{"compound": "MgZrInAl", "space_group": "Pmmm, orthorhombic", "method": "r²SCAN", "Vzz(Al) [×10²¹ V/m²]": 2.68, "EFG asymmetry parameter η at the Al site": 0.72, "abs(CQ) for Al [MHz]": 9.51, "frequency of the uppermost Al NQR line [MHz]": 2.63}
{"compound": "Fr2YbAgBr6", "space_group": "Fm-3m, cubic", "method": "r²SCAN+rVV10", "Vzz(Br) [×10²¹ V/m²]": 16.8, "EFG asymmetry parameter η at the Br site": 0.04, "abs(CQ) for Br [MHz]": 125, "frequency of the uppermost Br NQR line [MHz]": 62.7}
{"compound": "TlCr(SO4)2", "space_group": "P-3", "method": "r²SCAN+U", "Vzz(S) [×10²¹ V/m²]": -2.97, "EFG asymmetry parameter η at the S site": 0.00, "abs(CQ) for S [MHz]": 4.98, "frequency of the uppermost S NQR line [MHz]": 2.49}
{"compound": "Cs2Mg2BiSb", "space_group": "P4mm", "method": "r²SCAN+rVV10", "Vzz(Mg) [×10²¹ V/m²]": 0.35, "EFG asymmetry parameter η at the Mg site": 0.40, "abs(CQ) for Mg [MHz]": 1.68, "frequency of the uppermost Mg NQR line [MHz]": 0.489, "Vzz(Bi) [×10²¹ V/m²]": 4.62, "EFG asymmetry parameter η at the Bi site": 0.00}